* CrRhAs (P6̄2m): r2SCAN meta-GGA rms displacement along one axis at 0 K (Cr) 0.047 Å, rms displacement along one axis at 0 K (Rh) 0.036 Å, rms displacement along one axis at 0 K (As) 0.038 Å
* β-silver aluminum oxide: r2SCAN meta-GGA rms displacement along one axis at 0 K (Ag) 0.048 Å, rms displacement along one axis at 0 K (Al) 0.045 Å, rms displacement along one axis at 0 K (O) 0.058 Å
* gadolinium fluoride sulfate (Pnma): r2SCAN meta-GGA rms displacement along one axis at 0 K (Gd) 0.031 Å, rms displacement along one axis at 0 K (S) 0.041 Å, rms displacement along one axis at 0 K (O) 0.064 Å, rms displacement along one axis at 0 K (F) 0.071 Å
* AgPSe₃ (C2/m): r2SCAN+rVV10 rms displacement along one axis at 0 K (Ag) 0.058 Å, rms displacement along one axis at 0 K (P) 0.051 Å, rms displacement along one axis at 0 K (Se) 0.050 Å